* TiHf3Se8 (P2/m), 2D form, 2-layer stack: optB88-vdW cleavage energy 0.39 J/m²
* BSe (P-3m1), 2D form, 3-layer stack: rVV10 cleavage energy 0.36 J/m²
* SbAsTe3 (Pnma), sheet, 2 layers: r2SCAN+D3(BJ)-ATM cleavage energy 0.33 J/m²
* SiTe (Cmc21), 2D form, 3-layer stack: rev-vdW-DF2 cleavage energy 0.37 J/m²
* ThCaBr6 (Pmma), 2D form, 2-layer stack: r2SCAN+rVV10 (remark: doubtful: a label or description may not fit the structure that was computed) cleavage energy 0.24 J/m²
* TaScO4 (P2/m), 2D form, 2-layer stack: MACE-MPA-0+D3(BJ) (machine-learned potential) cleavage energy 0.38 J/m²
* Cr2Te2BrI (Pmm2), sheet, 1 layer: r2SCAN+D3(BJ) cleavage energy 0.30 J/m²
* CaS2C2O6F6 (R-3), 2D form, 2-layer stack: SevenNet-0+D3(BJ) (machine-learned potential) cleavage energy 0.14 J/m²
* AlNaP2Se6 (C2), 2D form, 3-layer stack: rVV10 cleavage energy 0.32 J/m²
* SbSe2 (P-3m1), 2D form, thickness 1 layer: r2SCAN+rVV10 cleavage energy 0.32 J/m²
* Bi2Se2Te (R3m), 2D form, thickness 1 layer: PET-OMat-S+D3(BJ) (machine-learned potential) cleavage energy 0.38 J/m²
* VOF3 (Cmc21), sheet, 2 layers: PET-OMAD-S+D3(BJ) (machine-learned potential) cleavage energy 0.24 J/m²
* CrS2 (R3m), 2D form, 3-layer stack: HSE06+D3 cleavage energy 0.35 J/m²
* PtSn3S8 (P2/m), 2D form, thickness 1 layer: HSE06+D3 cleavage energy 0.23 J/m²
* Ga5InSe5S (Cm), 2D form, thickness 1 layer: r2SCAN+D3(BJ)-ATM cleavage energy 0.22 J/m²
* In3Ga3SSe5 (Cm), sheet, 2 layers: rVV10 cleavage energy 0.33 J/m²